First-principles data

Q: What does r2SCAN meta-GGA give for Ni3Pt4Sn (space group I4/mmm)?
A: The on-site magnetic moment m_Pt is 0.23 Bohr magnetons.

Q: What does r²SCAN+rVV10 give for Cs$_{2}$Te$_{3}$ (space group Cmc2$_{1}$)?
A: The hole effective mass along the c axis is 0.85 m_0, the effective mass of holes in the a direction is 1.6 m_0 and the hole mass along the b-axis is 10 m_0.

Q: What does r²SCAN+rVV10 give for BaRu2Sb2 (space group I4/mmm)?
A: The calculated band gap in the presence of spin-orbit coupling is 0.00 eV.

Q: What does r2SCAN meta-GGA give for SrAl2Sn2 (space group I4/mmm)?
A: The orbital-resolved DOS at E$_{F}$ for Sr 4d (eV⁻¹ per Sr atom) is 0.13, the orbital-resolved DOS at E$_{F}$ for Al 3p (eV⁻¹ per Al atom) is 0.077, the orbital-resolved DOS at E$_{F}$ for Sn 5s (eV⁻¹ per Sn atom) is 0.027 and the orbital-resolved DOS at E$_{F}$ for Sn 5p (eV⁻¹ per Sn atom) is 0.23.

Q: What does r2SCAN meta-GGA give for HfTa$_{5}$ (space group Cmmm)?
A: The imaginary part of the dielectric constant due to interband transitions at 0.5 eV is 120, the imaginary part of the dielectric constant due to interband transitions at 0.75 eV is 60, the imaginary part of the dielectric constant due to interband transitions at 1 eV is 26, the imaginary part of the dielectric constant due to interband transitions at 1.25 eV is 15, the imaginary part of the dielectric constant due to interband transitions at 1.5 eV is 10 and the imaginary part of the dielectric constant due to interband transitions at 2 eV is 6.4.

Task: estimate the r2SCAN meta-GGA result for RhZn$_{2}$Ge (space group P6$_{3}$/mmc).
Answer: lightness (L*) 76, a* value -3, yellowness (b*) -3 and chroma C* 4

Task: estimate the r2SCAN meta-GGA result for BaCuGa$_{2}$Si (space group Imm2).
Answer: lightness (L*) 79, a* value -4, yellowness (b*) -1 and chroma C* 4

Task: estimate the r²SCAN+rVV10 result for (C$_{6}$H$_{8}$N$_{4}$)I$_{2}$ (space group C2/m).
Answer: formation energy relative to the convex hull 240 meV per atom, cohesive energy 4.42 eV atom⁻¹, density 2.62 g/cm3 and formation energy E$_{f}$ calculated with spin–orbit coupling (SOC) -0.062 eV atom⁻¹